DFT results

Within DFT (r2SCAN), Al4CoFe2 (#139) is found to have a compression modulus of 113 GPa.
Ca(OH)Cl (P63mc) was studied in DFT (r2SCAN), where its atomic volume equals 15.9 Å³/atom.
Cu2B2SeS3 (C2) was studied in DFT (r2SCAN), where its atomic volume equals 14.7 Å³/atom.
Within DFT (r2SCAN), orthorhombic FeCaO3 is found to have a compression modulus of 175 GPa.
Within DFT (r2SCAN), stannite ZnCu2GeS4(001) is found to have a specific surface energy of 0.49 J/m².
Within DFT (r2SCAN), Y2Si3O3N4 (#113) is found to have a calculated band gap of 3.28 eV.
ordered Mg0.5Hg0.5Te (#122) was studied in the RPA on the bulk modulus (on r2SCAN's orbitals), where its random phase approximation (RPA) bulk modulus B equals 41.2 GPa.
Within DFT (r2SCAN), Al2ZnMo(112) (#119) is found to have an E_vac − EF of 4.41 eV.
Within DFT (r2SCAN), ZnCuAgGeTe4 (#82) is found to have an enthalpy of formation of -0.23 eV/atom.
Within DFT (r2SCAN), Mg2LaH7 (#92) is found to have a mean reaction energy for full H2 release of 1.11 eV per molecule and a theoretical gravimetric H2 release capacity of 3.63 %.
Within DFT (r2SCAN), AlZn2CuSe4 (#31) is found to have an atomic volume of 22.2 Å³/atom.
Mn3Al4Si2 (C2) was studied in DFT (r2SCAN), where its atomic volume equals 12.9 Å³/atom.
Ir3Fe13 (#123) was studied in the RPA on formation and cohesion (on r2SCAN's orbitals), where its cohesive energy in the random-phase approximation equals 4.86 eV/atom and its formation energy from exact exchange plus RPA correlation (EXX+RPA) equals -0.074 eV/atom.
Within AMSET (on r2SCAN's bands), Ga2SiTe (#122) (light: 520, lifetime: 1, gap: G0W0, bands: semilocal) is found to have a μe in the photovoltaic cell of 273.9 cm²/Vs and a hole mobility in the cell of 300.0 cm²/Vs.
HfTiC2 (I41/amd) was studied in DFT (r2SCAN), where its calculated density equals 9.14 g/cm^3, its energy above the convex hull of competing phases equals 58 meV/atom, its cohesive energy per atom equals 7.54 eV/atom and its density of states at the Fermi energy equals 0.12 per eV per atom.
Within DFT (PBEsol), ZnTi3C2 (#194) is found to have an atomic volume of 12.3 Å³/atom.